First-principles data

PBEsol+SOC gives the (100) surface of NpPd2Ge2 (I4/mmm) (film thickness 4.1 Å) a DOS within ~0.2 eV of EF of 1.464 states/eV per atom, a maximum atom-resolved spin moment of 3.561 μB and a largest single-atom μ_orb (magnitude) of 3.636 μB.

EV93 gives the (110) surface of IrRh4 (I4/m) (12.7 Å film) a DOS within ~0.2 eV of EF of 1.463 states/eV per atom.

rev-vdW-DF2 gives an ultrathin sheet of Hf4S5SeTe2 (Pm) (2 ML) a DOS within ~0.2 eV of EF of 0.163 states/eV per atom.

r2SCAN predicts that Ti5Co3Al2 (P4/mmm) (remark: doubtful: it relaxed to a cell whose proportions differ from the given one's by over 8%) has a DOS within ~0.2 eV of EF of 0.681 states/eV per atom, a spin polarisation in the vicinity of the Fermi level of 38.91 % and a maximum atom-resolved spin moment of 1.468 μB.

LDA predicts that the (10-10) surface of Ti5Si (R32) (film thickness 4.3 Å) has a DOS within ~0.2 eV of EF of 1.309 states/eV per atom.

HSE06 predicts that NbPtGe (P-6m2) has a DOS within ~0.2 eV of EF of 0.548 states/eV per atom and a mean carrier speed at the Fermi energy of 4.368 10⁵ m/s.

WC predicts that the (110) surface of HfTiTe4 (Imma) (film thickness 8.3 Å) has a DOS within ~0.2 eV of EF of 0.177 states/eV per atom.

LDA predicts that the (101) surface of Ta4CoAl (P4/mcc) (film thickness 7.8 Å) has a DOS within ~0.2 eV of EF of 1.047 states/eV per atom.

PBEsol gives the (010) surface of Pt5Cu (Cmmm) (5.8 Å film) a DOS within ~0.2 eV of EF of 1.337 states/eV per atom.

PBEsol gives a (001) film of Pd2Ni (about 12 Å thick ({110} on the underlying cubic axes), with Pt for the outermost Pd) a DOS within ~0.2 eV of EF of 1.697 states/eV per atom, a spin polarisation in the vicinity of the Fermi level of -64.19 % and a maximum atom-resolved spin moment of 0.931 μB.

r2SCAN gives the (100) surface of Pt2Ni5 (C2/m) (film thickness 7.9 Å) a DOS within ~0.2 eV of EF of 0.971 states/eV per atom, a spin polarisation in the vicinity of the Fermi level of -73.31 % and a maximum atom-resolved spin moment of 1.028 μB.

HSE06 gives the (010) surface of In3Se4 (C2/m) (film thickness 9.9 Å) (remark: doubtful: a missing or small moment may come from starting with too little spin, or none) a DOS within ~0.2 eV of EF of 0.081 states/eV per atom.

r2SCAN+rVV10 predicts that the (101) surface of Zr4CuGa (P4/mcc) (film thickness 8.1 Å) has a DOS within ~0.2 eV of EF of 1.003 states/eV per atom.

r2SCAN gives the (110) surface of MnFeAs (F-43m) (3.8 Å film) a DOS within ~0.2 eV of EF of 0.501 states/eV per atom, a spin polarisation in the vicinity of the Fermi level of -40.73 % and a maximum atom-resolved spin moment of 4.091 μB.

HSEsol gives the (101) surface of CoGe2 (I4/mcm) (9.4 Å film) a DOS within ~0.2 eV of EF of 0.382 states/eV per atom.

LDA gives a (001) slab of Pt6Ni2Al (roughly 8 angstroms thick, using the ordered phase's crystallographic axes, outermost platinum atoms replaced by iridium) a DOS within ~0.2 eV of EF of 1.565 states/eV per atom and a maximum atom-resolved spin moment of 0.000 μB.

optPBE-vdW predicts that the (110) surface of Y4AlSe2 (Cmcm) (film thickness 7.6 Å) has a DOS within ~0.2 eV of EF of 0.811 states/eV per atom.

LDA gives Sr2PdZn (R3m) a DOS within ~0.2 eV of EF of 0.543 states/eV per atom.

r2SCAN+rVV10 predicts that the (110) surface of MgCoAs (Pnma) (film thickness 8.4 Å) (remark: doubtful) has a DOS within ~0.2 eV of EF of 0.275 states/eV per atom, a spin polarisation in the vicinity of the Fermi level of 42.59 % and a maximum atom-resolved spin moment of 1.607 μB.

r2SCAN gives a (100) slab of CaBi2F8 (roughly 8 angstroms thick, using the ordered phase's crystallographic axes, outermost fluorine atoms replaced by bromine) a DOS within ~0.2 eV of EF of 0.248 states/eV per atom.

r2SCAN gives the (110) surface of Ir4Pt5 (I4/mmm) (film thickness 11.7 Å) a DOS within ~0.2 eV of EF of 1.542 states/eV per atom.

PBEsol gives the (110) surface of LiPdH (P4/mmm) (film thickness 3.9 Å) a DOS within ~0.2 eV of EF of 0.147 states/eV per atom.

LDA gives an ultrathin sheet of NbS2 (R-3m) (2 ML) a DOS within ~0.2 eV of EF of 0.636 states/eV per atom.

vdW-DF3-opt1 predicts that Rh2AgZn3 (Cmmm) has a DOS within ~0.2 eV of EF of 0.166 states/eV per atom.